{"formula": "one Ni atom adsorbed on 4% biaxially tensile-strained free-standing pristine graphene", "case": "adatom binding site, substrate supercell of 72 atoms", "xc": "r²SCAN+rVV10", "adatom-side work function [eV]": 4.24}
{"formula": "a-InGaZnO4 with OH coverage of 6.9 nm⁻²", "case": "Ta atom (bonded to 5 Cl, and to O of the surface) of intact adsorbed TaCl5, adsorption density 0.86 nm⁻²", "xc": "r²SCAN ΔSCF on r²SCAN+rVV10 geometries", "remark": "its lab check passed, but had no case like this; one small patch, and a learned potential made the glass; the surface is metastable, as it has a lower form; its calibration, in a metal, may not carry over; at best metastable, as a reacted form is lower; a bond of the surface opens; less sure, as electrons probably drifted into a level that the hole pulls down; less sure for a transition metal in a compound", "Ta 4f7/2 XPS peak position on a binding-energy scale zeroed at the adsorbate-free surface's vacuum level and calibrated with one measured line [eV]": 31.36}
{"formula": "Mo", "sg": "Im-3m", "case": "Ga on Mo's site at the top of the slip by 1/2[1-11] on (110)", "xc": "PBEsol on r²SCAN geometries", "remark": "not checked against measurements", "segregation energy at the site closest to the fault plane (negative = bound) [eV]": -0.555}
{"formula": "intermediate in the aqueous cleavage of the Ge-O bond of Ge(OH)3-OGeH3 (a cluster model of GeO2) by acid hydrolysis with H3O⁺", "case": "3 further explicit waters, etchant at 1 mol/L, associative path; at this point: adduct", "xc": "B3LYP-D4/C-PCM", "internuclear distance of the scissile Ge–O bond to the leaving group [Å]": 1.910}